Computed values

Formula, Space group, Functional, Remark, "E_mix (ref. HfPtPd2 and ZrPtPd2, both P4/mmm) [meV/atom]"
HfZrPt2Pd4, P4/mmm, r2SCAN-L, doubtful: it includes the strain energy of another functional's geometry, 1.451